Q: What does r²SCAN+U give for the TiV2O4 (100) surface in Fd-3m?
A: The surface energy is 1.78 J/m2.

Task: estimate the r²SCAN+rVV10 result for Ba2PbBi2 in Immm.
Answer: formation energy -0.89 eV/atom

Task: estimate the r²SCAN+rVV10 result for Hf2N2S in P-3m1.
Answer: volume 14.1 Å³/atom

Q: What does r²SCAN give for the (121) surface of YNiO3 in Pnma (remark: on (121), next to Ni and O)?
A: The barrier to splitting adsorbed H2 in r2SCAN is 0.30 eV, the barrier to splitting gaseous H2 in r2SCAN is 0.15 eV, the energy of H2's fragments side by side in r2SCAN is -1.83 eV and the transition-state energy for splitting H2 in r2SCAN is 0.15 eV.

Q: What does r²SCAN+rVV10 give for Na3WN3 in Cc?
A: The density is 4.66 g/cm³, the energy above competing phases is -60 meV/atom and the cohesive energy is 4.36 eV/atom.

Q: What does r²SCAN give for Ta3WMoAs4 in Cm?
A: The density is 11.61 g/cm³, the energy above competing phases is 43 meV/atom, the cohesive energy is 5.89 eV/atom and the states at Fermi level is 0.46 per eV per atom.

Q: What does HSE give for Ba8AlRh7F40 in P-1?
A: The calculated band gap is 2.74 eV.

Q: What does r²SCAN+D4 give for TaS5 in P21/m?
A: The net magnetic moment is 0.00 μB/atom.

Q: What does r²SCAN give for MnGa4Al in I4/mcm?
A: The largest atomic moment is 2.76 μB, the magnetisation is 0.00 T, the size of the spin polarisation at Fermi level is 0.00 % and the lead of parallel spins over the best other order is -39 meV per magnetic atom.

Q: What does r²SCAN+rVV10 give for the AgCd2AlS4 (101) surface in I-42m?
A: The surface energy is 0.63 J/m2.

Task: estimate the r²SCAN result for ThPt2Zn4 in P42/mnm.
Answer: density 12.11 g/cm³, energy above competing phases -40 meV/atom, cohesive energy 4.04 eV/atom and states at Fermi level 0.46 per eV per atom

Q: What does r²SCAN give for B2 ScCd in Pm-3m?
A: The formation energy is -0.33 eV/atom.

Q: What does r²SCANh give for Sc3AgN in I4/mcm?
A: The net magnetic moment is 0.00 μB/atom.

Q: What does HSEsol give for Ca8Y7Bi8ZrSe32 in C2/m (remark: with spin-orbit coupling)?
A: The energy above competing phases is 51 meV/atom.

Task: estimate the r²SCAN+rVV10 result for BaBi2O4 in C2/m.
Answer: volume 18.9 Å³/atom

Q: What does r²SCAN, against HSE06's band edges give for Li in an interstitial position in α-dibismuth trimolybdenum dodecaoxide?
A: The defect's donor level, below the conduction-band bottom is 0.79 eV and the defect's deepest level, from the nearer band edge is 0.79 eV.

Q: What does HSE give for gallium(III) selenide in P61?
A: The calculated least direct gap is 1.94 eV and the calculated band gap with spin-orbit coupling is 1.90 eV.
Experiment gives Ga2Se3 (phase not stated) a band gap of 2.0 eV. Experiment gives Ga2Se3 (α, sphalerite, F-43m) a smallest direct gap of 2.1 eV.

Task: estimate the r²SCAN result for CuRuO4 in Pnc2.
Answer: mass that the first step gives off as O2 2.3 %

Q: What does r²SCAN give for Sr3MnRuO7 in I4mm (remark: the magnetic order is undecided)?
A: The net magnetic moment is 0.00 μB/atom.

Q: What does an optimally tuned hybrid with spin-orbit coupling give for copper indium telluride in I-42d?
A: The calculated band gap is 0.89 eV.
When it is measured, the band gap is 0.96 eV (approximate).

Task: estimate the the study of adsorption in HSE06 (starting from r²SCAN's structures) result for the (001) surface of Sm4PdCu3 in Pmm2.
Answer: adsorption energy of H by HSE06 -0.59 eV, adsorption energy of CO by HSE06 -1.514 eV and adsorption energy of H less that of CO by HSE06 0.92 eV

Task: estimate the G0W0 from r²SCAN (with r²SCAN's spin-orbit coupling added) result for calcite-type indium borate.
Answer: calculated least direct gap by G0W0 with spin-orbit coupling 6.14 eV and calculated excess of the least direct gap over the band gap by G0W0 with spin-orbit coupling 0.48 eV

Task: estimate the HSE result for Ca16LuBi31O64 in Cm.
Answer: calculated band gap 2.89 eV

Q: What does r²SCAN give for Mn3Pd4 in I4/mmm?
A: The largest atomic moment is 4.13 μB, the magnetisation is 0.00 T, the size of the spin polarisation at Fermi level is 0.00 % and the lead of parallel spins over the best other order is -156 meV per magnetic atom.

Q: What does r²SCAN+U give for the (010) surface plane of lithium chromate(V) in Pmn21?
A: The adsorption energy of H on an anion is -0.55 eV.

Q: What does r²SCAN give for the Ti2ON2 (010) surface in P1?
A: The surface energy is 1.41 J/m2.

Q: What does r²SCAN+rVV10 give for a neutral In vacancy in NaInTe2 in I4/mcm?
A: The change of the net moment by a vacancy is 1 μB.

Q: What does r²SCAN+rVV10 give for a neutral Te vacancy in CdAlSbTe in Pmm2?
A: The change of the net moment by a vacancy is 0.00 μB.

Q: What does RPBE give for In2BiTe in R-3m (face: (1 0 4)) (remark: on (10−14))?
A: The potential of zero charge in RPBE is -0.59 V and the double layer's capacitance in RPBE is 15.4 μF/cm².

Task: estimate the r²SCAN+U, at the ground state's structure result for barium chlorapatite (Ba5(PO4)3Cl).
Answer: estimated depth of Ce³⁺'s 5d level below the conduction band 1.92 eV

Q: What does r²SCAN give for SmSnF7 in P21/c?
A: The density is 4.88 g/cm³ and the energy above competing phases is -61 meV/atom.

Task: estimate the r²SCAN result for TlCu3S3 in Pm-3n.
Answer: formation energy -0.33 eV/atom